DFT results

* ZrHf2S3Se3 (Cm): BEEF-vdW (remark: doubtful: it includes the strain energy of another functional's geometry) ΔE_mix vs. Cm HfSSe and Cm ZrSSe -0.521 meV/atom